First-principles data

At the r2SCAN level, fergusonite YNbO4 (space group C2/c) shows a calculated largest Eg near the Fermi energy of 4.130 eV and a calculated electronic gap between occupied and empty levels of 4.130 eV. When it is measured, the optical gap is 4.4 eV (luminescence excitation spectrum).
According to r2SCAN+D3(BJ), Sb at the Ge position in K3H2GeNO3 (space group P-1) (1 in 4) has a net magnetic moment of the simulation cell (spin only) of 1 μB and a maximum spin magnetic moment on a single atom of 0.214 μB.
According to PBEsol, Ti4VFe5 (space group P4/mmm) has a C13 of 130.0 GPa, a C33 of 389.3 GPa, a C44 of 75.27 GPa, a maximum spin magnetic moment on a single atom of 0.428 μB, a VRH Poisson's ratio of 0.311 and a polycrystalline longitudinal sound velocity of 6.914 km/s.
At the r2SCAN level, Ca3Mg4La(110) surface (space group P4/mmm) (5.5 Å film) shows a surface energy σ of 0.65 J m-2.
At the r2SCAN level, BaIrNiSi2(100) surface (space group I-4m2) (8.0 Å film) shows a mean nearest-neighbour (NN) spacing of 2.481 Å, a geometric slab thickness excluding atomic radii of 6.025 Å and a minimum nearest-neighbour distance of 2.200 Å.
According to PBEsol, La2Ni3Si2(110) surface (space group C2/m) (10.4 Å film) has an E_vac − EF of 3.13 eV.
According to PET-OMAD-S (machine-learned potential), Ta2NbWC4 (space group R3m) has a lowest zone-centre optic mode frequency (negative when imaginary) of 80.49 cm⁻¹.
At the r2SCAN+SOC level, a neutral vacant Cu site (site 2 of 3) in Sr2Cu4GeP3 (space group P-4m2) (40-atom cell) shows an average DOS within approximately ±0.4 eV of the Fermi level of 0.320 states/eV per atom.
According to PET-OMat-S (machine-learned potential), Ca3HfZr2N6 (space group C2/m) has an incompressibility of 159 GPa.
At the vdW-DF3-opt1 level, a neutral vacant Pt site (6-fold site) in Sr3Pt7Au2 (space group C2/m) (36-atom cell, from the pure elements) (remark: doubtful: it includes the strain energy of another functional's geometry) shows a formation enthalpy of 2.02 eV.
At the LDA level, Ga5N2P2As (space group Imm2) (remark: doubtful: it includes the strain energy of another functional's geometry) shows a formation energy of -0.35 eV/atom.
According to r2SCAN, Ti2TaNbCo12 (space group P4/mmm) has an average DOS within approximately ±0.4 eV of the Fermi level of 0.994 states/eV per atom.